With HSE06, we obtain for GaMn6ZrSi5 (P-6m2, hexagonal) a density of states within about 0.4 eV of the Fermi level of 0.314 states/eV per atom, a spin polarisation near the Fermi level of -14.63 % and a largest spin moment on one atom of 3.834 μB.
Calculations on C11H17NSe3 (P1, triclinic) with r2SCAN+D4 (remark: doubtful: the cell isn't fully relaxed) yield a formation energy of -0.06 eV/atom.
With PET-OMAD-S (machine-learned potential), we obtain for Al2CaSb2 (R-3m, rhombohedral) an elastic constant C44 of 28.88 GPa, a Poisson's ratio (Hill average) of 0.250, a longitudinal speed of sound in a polycrystal of 4.625 km/s, a transverse speed of sound in a polycrystal of 2.671 km/s and an elastic Debye temperature of 291.4 K.
With PBEsol, we obtain for SrPb4Te5 (R-3m, rhombohedral) a calculated band gap of 0.89 eV.
With r2SCAN, we obtain for K2LiGaF6 (Fm-3m) a volume of 12.4 Å³/atom.
With PBEsol, we obtain for HfBa2O4 (I4/mmm, tetragonal) ((110) in-plane biaxial strain of -0.5%) an energy relative to the unstrained cell of 0.676 meV/atom and a mean in-plane stress, positive in tension of -1.160 GPa.
Calculations on Mn2Np (Fd-3m, cubic) with SOGGA11 (remark: doubtful) yield a volume of 13.5 Å³/atom.
Calculations on AlAuAg2Sc4 (R-3m, rhombohedral) with HSE06 yield a lowest optical phonon at the zone centre (negative if imaginary) of 44.94 cm⁻¹.
With MACE-MPA-0 (machine-learned potential), we obtain for CuAu3Re (C2/c, monoclinic) a volume of 16.3 Å³/atom.
With PET-OMat-S (machine-learned potential), we obtain for Mo5WRu4 (P4/mmm) (remark: without LO-TO splitting) a highest zone-center phonon of 217 cm-1.
With SevenNet-0 (machine-learned potential), we obtain for PbGa2BaO6 (R-3, rhombohedral) an elastic constant C44 of 23.06 GPa, a Poisson's ratio (Hill average) of 0.326, a longitudinal speed of sound in a polycrystal of 4.747 km/s, a transverse speed of sound in a polycrystal of 2.410 km/s and an elastic Debye temperature of 318.3 K.
With TM, we obtain for Sn2MoS4Se2 (C2/m, monoclinic) a density of states within about 0.2 eV of the Fermi level of 0.285 states/eV per atom, a spin polarisation near the Fermi level of 43.33 % and a largest spin moment on one atom of 1.430 μB.
Calculations on C10H4Cl5NO2S (P-1, triclinic) with PBEsol+D3(BJ) (remark: doubtful) yield a hole mass (harmonic mean over directions) of 4.879 m_e.
Calculations on Ag6Au (R-3m, rhombohedral) (at 2.5 gigapascals) with EAM (force field) yield a volume of 17.1 Å³/atom.
With PBEsol, we obtain for Ga7AlN8 (Cm) (at 6 GPa) a volume of 10.9 Å³/atom.
With PBEsol, we obtain for orthorhombic MgSiN2 (Pna21) (at 6 GPa) a hole mass (harmonic mean over directions) of 1.397 m_e and a median energy of the optical transitions of 8.970 eV.